According to r²SCAN, the (20-21) surface of MgAuGa [P-62m] has a surface energy of 0.96 J/m2.
At the HSE06 level, Rb₆Cr₂Se₇ [C2, #5] shows a calculated band gap of 1.23 eV.
According to r2SCAN+rVV10, CaLu₂ZrS₆ [C2/c, #15] has a static permittivity that screens a point charge of 14.5.
At the HSE06 level, Ag₂CdSiTe₃Se [Cm, #8] shows a calculated least direct gap of 1.14 eV.